Within r²SCAN, hexagonal Ga2Pt4ScY [P-6m2] is found to have a n(Y 4d) per atom summed over filled states of 2.0, a band center ε_4d − E_F of occupied Y states of -2.87 eV, a n(Sc 3d) per atom summed over filled states of 1.7, a band center ε_3d − E_F of occupied Sc states of -2.62 eV, a n(Pt 5d) per atom summed over filled states of 9.0 and a band center ε_5d − E_F of occupied Pt states of -3.52 eV.
Within r2SCAN+U, Sr3Ta2VO9 [P-3m1] is found to have a Pugh ratio (K/G) of 1.64, a longitudinal acoustic velocity of 6.42 km s⁻¹, a S-wave velocity V_S of 3.72 km s⁻¹, a Debye sound velocity v_D of 4.13 km s⁻¹, a Debye characteristic temperature of 524 K and an amorphous limit of the lattice thermal conductivity of 1.4 W/m-K.
Within r²SCAN, YScPdAg [F-43m] is found to have a partial DOS of Y 4d states at E_F per eV and Y atom of 0.78, a partial DOS of Sc 3d states at E_F per eV and Sc atom of 0.93, a partial DOS of Pd 4d states at E_F per eV and Pd atom of 0.21 and a partial DOS of Ag 4d states at E_F per eV and Ag atom of 0.073.
La2US5 [Pnma] was studied in r2SCAN shifted to the HSE06 gap, where its theoretical absorption onset relative to the band gap equals 0.13 eV, its direct optical absorption onset E_onset at 10 μm⁻¹ equals 3.44 eV, its direct optical absorption coefficient α at λ = 589 nm equals 2.2 per μm and its ideal PCE at 0.5 μm absorber thickness (direct transitions only) equals 26.0 %.
triclinic C5H11NO5S [P-1] was studied in r2SCAN+rVV10, where its NN H–O separation equals 0.97 Å, its NN H–N separation equals 1.03 Å, its NN C–H separation equals 1.09 Å, its NN C–O separation equals 1.41 Å and its NN O–S separation equals 1.43 Å.
triclinic C10H15CaNO9P2 [P-1] was studied in r2SCAN+rVV10, where its electric field gradient (EFG) V_zz at calcium nuclei equals 1.42 ×10²¹ V/m², its calcium electric field gradient (EFG) asymmetry parameter equals 0.86, its Ca quadrupolar coupling constant C_Q (absolute value) equals 1.40 MHz, its highest NQR transition frequency for Ca equals 0.276 MHz, its electric field gradient (EFG) V_zz at nitrogen nuclei equals -1.75 ×10²¹ V/m² and its nitrogen electric field gradient (EFG) asymmetry parameter equals 0.05.
hexagonal Al3Ba2Ga2Sr [P63/mmc] was studied in r²SCAN, where its CIE 1976 lightness equals 77, its CIELAB a* equals 0.00, its CIE b* equals 0.00 and its colour coordinate C* (CIELAB) equals 0.00.
Within r²SCAN, rhombohedral Ce2O12P3Rb [R-3c] is found to have a n(P 3p) per atom summed over filled states of 1.0, an occupied P 3p band center relative to the valence band maximum of -4.62 eV, a n(O 2p) per atom summed over filled states of 4.9 and an occupied O 2p band center relative to the valence band maximum of -2.35 eV.
Within r2SCAN+rVV10, hexagonal EuHIS [P63mc] is found to have a ΔE_hull of 31 meV per atom, a cohesive energy of 3.68 eV atom⁻¹, a crystallographic density D_x of 4.63 g cm⁻³ and a formation energy with SOC of -1.354 eV atom⁻¹.
Within r²SCAN, hexagonal Mg2PdSn [P63/mmc] is found to have a Pd quadrupolar coupling constant C_Q (absolute value) of 52.1 MHz, a highest NQR transition frequency for Pd of 15.6 MHz, an electric field gradient (EFG) V_zz at tin nuclei of 23.3 ×10²¹ V/m² and a tin electric field gradient (EFG) asymmetry parameter of 0.00.
Within r²SCAN, monoclinic BaClN3 [P21/m] is found to have a bulk modulus of 38 GPa.
Within r²SCAN, LaCu5Al7 [Imm2] is found to have a bandwidth of hyperbolic dispersion of 0.00 eV and a mean imaginary part of the interband dielectric function from 800 to 2500 nm of 38.
Within r²SCAN, V6WRu5 [Cmmm] is found to have a magnetisation μ_0M of 0.21 T and a spin polarisation P(E_F) of 66 %.
tetragonal Mg4NiRh5 [P4/mmm] was studied in r²SCAN, where its real part of the dielectric function at 633 nm equals -7.3 and its ε_2 at 633 nm equals 17.
orthorhombic LaLiTe2 [Pmmn] was studied in r2SCAN+rVV10, where its volume per atom equals 30.9 Å^3/atom.
tetragonal CrPtTa6 [I4/mmm] was studied in r²SCAN, where its D(E_F) equals 0.58 per eV per atom.
orthorhombic Al2La3Sn2 [Immm] was studied in r²SCAN, where its D(E_F) equals 0.41 per eV per atom.
Within r2SCAN+rVV10, monoclinic Bi4CaScY2 [P2/m] is found to have an E_form of -0.97 eV atom⁻¹.
RbIn3Br4 [Cmmm] was studied in r2SCAN+rVV10 shifted to the HSE06 gap, where its theoretical absorption onset relative to the band gap equals 0.06 eV, its direct optical absorption onset E_onset at 10 μm⁻¹ equals 3.06 eV, its direct optical absorption coefficient α at λ = 589 nm equals 1.0 per μm and its ideal PCE at 0.5 μm absorber thickness (direct transitions only) equals 19.2 %.
Li2H4TeO6 [C2/c] was studied in r²SCAN, where its r2SCAN E_g w/o SOC equals 3.90 eV.
tetragonal GaIn2Pt9 [P4/mmm] was studied in r²SCAN, where its volume per atom equals 15.8 Å^3/atom.
Within HSE06, Ba2InAlO5 [P63/mmc] is found to have a theoretical direct gap E_g^dir of 3.43 eV and a theoretical E_g^SOC of 3.41 eV.
hexagonal B3Ru7 [P63mc] was studied in r²SCAN, where its D(E_F) equals 0.81 per eV per atom.
Within r²SCAN, Co4PdPt5 [P4/mmm] is found to have a ρ × λ (worst axis) of 16.0 ×10⁻¹⁶ Ω m² and a spin polarisation of the current of 37 %.